Calculated properties

Compound  System  Theory  Remark  Smallest bond length d(Ti–Si) [angstrom]  Longest Ti-Si bond distance [angstrom]  Titanium–carbon bond distance to the adsorbate [angstrom]
bare C54-TiSi2(001)  surface Ti atom (bonded to 5 Si, and to 2 C of the adsorbate; level with the adsorbate-free surface's top heavy atom) beside intact adsorbed Mo(CO)6, coverage 0.64 per nm²  r2SCAN+rVV10  the thin slab distorts; the surface is metastable, as it has a lower form; at best metastable, as a reacted form is lower  2.59  3.09  2.13